DFT results

crystal	system	functional	remark	result
bare Ru(0001) slab	reaction [CH3S]* + HfCl4 → Cl* + [CH3S]HfCl3 at a full inhibitor layer of methanethiol (bound by MeSH → CH3S* + ½ H2; 6.3 per nm²), 1.57 nm² supercell	r2SCAN+rVV10	not checked against measurements; the separated products may be too high	ΔE_rxn (separated reactants → separated products) 1.03 eV
N₂H₄(ads) → NH₂NH(ads) + H(ads) on Mo(110) at a NH precoverage of 12.5 nm⁻²	surface cell area 1.12 nm²	RPBE//rev-vdW-DF2	not checked against measurements	reaction energy for separately adsorbed reactants and products -0.32 eV